Simulation summary

Within DD-PBE0, AlBN2 (Pmn2_1, No. 31) (-1% (001) biaxial strain) is found to have a computed smallest direct gap of 6.582 eV.